Calculated properties

## tungsten on the indium site with added hydrogen near the interface of a-Al2O3 on a-In3GaZn2O8, in the amorphous In3GaZn2O8, 0.3 Å away from interface 1
HISS results
remark: one site in one model; a metastable level in HSE06; the glass itself may hold the carrier; the same calculation in HSE06 missed its lab check
thermodynamic transition level ε(+4/+3) relative to the valence band maximum of amorphous In3GaZn2O8: 2.82 eV
thermodynamic transition level ε(+3/+2) relative to the valence band maximum of amorphous In3GaZn2O8: 2.98 eV